Simulation summary

With PBE+D3(BJ), we obtain for In3GaTe2S2 in P3m1, #156 ((0001) plane strained biaxially by +1.5%, remaining dimensions unchanged) a mean electron effective mass of 0.11 electron masses.